{"formula": "HfWO4", "sg": "No. 123", "case": "V_O (q = 0), pure-element reservoirs, 24-atom supercell", "xc": "GGA-PBE", "defect formation energy [eV]": 3.0}